Calculated properties

According to DD-RSH-CAM, H4PbNCl3 in R3 has a calculated band gap of 4.8 eV. According to r²SCAN, enargite-type copper thiophosphate (-1% biaxial strain in the (010) plane) has an energy relative to the unstrained cell of 1.680 meV/atom and a mean in-plane stress, positive in tension of -1.584 GPa. According to r2SCAN+D3(BJ)-ATM, Au2SiS3 in Cmc21 has an energy of formation of -0.4 eV/atom. At the HSE06 level, Sc3C2 in C2/m, No. 12 shows a calculated band gap of 0.0 eV. According to r²SCAN, Zn3BeS4 in P-4m2, No. 115 has a mean electron mass of 0.24 m_e. According to HSE06, Zn3Ag2Sc3 in P-62m, No. 189 has a calculated band gap of 0.0 eV. According to HSE06, MoTa3Ge2C2 in P3m1, No. 156 has a density of states within about 0.2 eV of the Fermi level of 0.293 states/eV per atom. At the SCAN level, RhYC2 in Amm2, No. 38 (remark: doubtful) shows a mean Fermi velocity of 3.682 10⁵ m/s. At the r²SCAN level, Sn2YZn in P4/mmm, No. 123 shows a density of 7.003 g/cm³, a mean distance to the nearest neighbour of 3.176 Å, a lattice constant a of 4.610 Å, a lattice constant c of 4.370 Å and a mean distance from the Zn site to its 12 nearest neighbours of 3.204 Å. According to MACE-MPA-0 (machine-learned potential), NbBaP2O8 in C2/m, No. 12 has a shear modulus (Hill average) of 30.01 GPa, a Young's modulus (Hill average) of 77.43 GPa, a Poisson's ratio (Hill average) of 0.290, a longitudinal speed of sound in a polycrystal of 5.183 km/s, a transverse speed of sound in a polycrystal of 2.819 km/s and an elastic Debye temperature of 376.4 K. According to HSE06, PdP2O6 in Pmna, No. 53 (+3% uniaxial strain along [100], other dimensions held) has a lowest optical phonon at the zone centre (negative if imaginary) of 48.53 cm⁻¹. According to vdW-DF3-opt2, CaAg2GeCl6 in R3, No. 146 has a volume of 25 Å³/atom. At the GGA-PBEsol level, FeB-type MnB in Pnma (-1% biaxial strain in the (100) plane) shows a net moment of 0.9 μB/atom. As measured, unstrained MnB (Pnma) has a saturation moment per atom of 0.96 μB (extrapolated to 0 K). At the GGA-PBEsol level, SnCdLi2Br6 in R3, No. 146 (-1.5% biaxial strain in the (10-10) plane) shows a lowest optical phonon at the zone centre (negative if imaginary) of 51.64 cm⁻¹. According to HSE06, TiO2 in Ibam has a calculated smallest direct gap of 5.122 eV. As measured, TiO2 (anatase, I41/amd) has a smallest direct gap of 3.5 eV. According to GGA-PBEsol, MgCd2HgSe4 in P3m1 (remark: doubtful: the gap is so narrow that the bands may be inverted) has a mean electron mass of 0.04 m_e.